Formula, Symmetry, Case, Functional, Remark, Result
ε-Au3In, -, "(100) surface, d_slab = 7.0 Å", DFT (LDA), -, density of states within about 0.2 eV of the Fermi energy 0.429 states/eV per atom
V-Al compound V2Al5, P4/mbm, "(100) surface, d_slab = 13.4 Å", DFT-PBE, -, density of states within about 0.2 eV of the Fermi energy 0.878 states/eV per atom
Si2CGe, P3m1, "(11-20) surface, 5.3 Å film", DFT-PBE, -, density of states within about 0.2 eV of the Fermi energy 0.536 states/eV per atom
zirconium titanium cobalt silicide (ZrTiCoSi2), I-4m2, "(100) surface, d_slab = 3.8 Å", DFT (r2SCAN), -, density of states within about 0.2 eV of the Fermi energy 0.865 states/eV per atom
Ni2GeSi, Pmm2, "(110) surface, 9.1 Å film", DFT (r2SCAN), -, density of states within about 0.2 eV of the Fermi energy 0.272 states/eV per atom
D022 VNi3, I4/mmm, "(100) surface, d_slab = 8.7 Å", DFT (r2SCAN), -, density of states within about 0.2 eV of the Fermi energy 1.046 states/eV per atom
Pt-Cu-Al compound PtCuAl2, P21, "(100) surface, d_slab = 9.5 Å", DFT-PBEsol, -, density of states within about 0.2 eV of the Fermi energy 0.373 states/eV per atom
Fe5Ni2, C2/m, -, DFT-PBEsol, -, density of states within about 0.2 eV of the Fermi energy 1.075 states/eV per atom; near-E_F spin polarization -12.84 %; maximum local spin moment 2.365 μB
TaWSe4, Pmmn, "sheet, 1 layer", PBE+D3(BJ), -, density of states within about 0.2 eV of the Fermi energy 0.565 states/eV per atom
AgAl, P-6m2, "(11-20) surface, 7.4 Å film", DFT (LDA), doubtful, density of states within about 0.2 eV of the Fermi energy 0.322 states/eV per atom
body-centered cubic molybdenum, -, "(110) surface, d_slab = 13.4 Å", r2SCAN+rVV10, -, density of states within about 0.2 eV of the Fermi energy 0.734 states/eV per atom
Ca-Mn-Bi compound CaMnBi2, P4/nmm, "(100) surface, d_slab = 9.0 Å", DFT-PBEsol, not the ground state, density of states within about 0.2 eV of the Fermi energy 0.656 states/eV per atom; near-E_F spin polarization 23.67 %; maximum local spin moment 3.169 μB
Mn-Fe-Co compound MnFe2Co2, Immm, -, DFT-PBEsol, doubtful, density of states within about 0.2 eV of the Fermi energy 1.372 states/eV per atom; near-E_F spin polarization -15.26 %; maximum local spin moment 1.709 μB
titanium nickel silicide (TiNiSi2), -, "(001)-oriented film, around 10 Å in thickness, indices relative to the ordered structure's axes, outermost Ti exchanged for Ta", DFT (r2SCAN), -, density of states within about 0.2 eV of the Fermi energy 0.590 states/eV per atom
cobalt monophosphide, -, "(100)-oriented film, ~8 Å thick, outermost P replaced by B", DFT-PBE, -, density of states within about 0.2 eV of the Fermi energy 0.615 states/eV per atom
C54 TiSi2, Fddd, "(100) surface, 4.8 Å film", DFT-PBE, -, density of states within about 0.2 eV of the Fermi energy 0.636 states/eV per atom
MoGeSi, P21/m, "(010) surface, d_slab = 5.1 Å", DFT-PBE, -, density of states within about 0.2 eV of the Fermi energy 0.593 states/eV per atom
ordered Hf0.5Zr0.5N, C2/m, -, DFT-PBE, -, density of states within about 0.2 eV of the Fermi energy 0.315 states/eV per atom; VRH shear modulus G 149.5 GPa; aggregate Young's modulus Y (VRH) 375.4 GPa; Voigt-Reuss-Hill Poisson ratio ν_VRH 0.255; longitudinal sound speed in the polycrystalline material 6.633 km s⁻¹; aggregate shear-wave velocity V_S 3.801 km s⁻¹
K-Hg compound KHg2, Imma, "(110) surface, d_slab = 11.2 Å", revPBE, doubtful, density of states within about 0.2 eV of the Fermi energy 0.333 states/eV per atom
RuCoGeSi, P21, "(100) surface, d_slab = 9.2 Å", DFT (r2SCAN), -, density of states within about 0.2 eV of the Fermi energy 0.481 states/eV per atom; near-E_F spin polarization -2.06 %; maximum local spin moment 0.718 μB
titanium tantalum silicide (TiTaSi4), -, "(110)-oriented film, around 8 Å in thickness, indices relative to the ordered structure's axes, outermost Si exchanged for Ge", DFT-PBE, -, density of states within about 0.2 eV of the Fermi energy 0.527 states/eV per atom
NbSSe, R3m, "sheet, 3 layers", DFT (LDA), -, density of states within about 0.2 eV of the Fermi energy 0.902 states/eV per atom
platinum copper oxide (PtCuO2), Pmna, "(110) surface, d_slab = 4.9 Å", DFT-PBEsol, -, density of states within about 0.2 eV of the Fermi energy 0.664 states/eV per atom
Ag-Cu-Sn compound Ag3CuSn2, Immm, "(010) surface, d_slab = 4.2 Å", DFT-PBEsol, doubtful, density of states within about 0.2 eV of the Fermi energy 0.350 states/eV per atom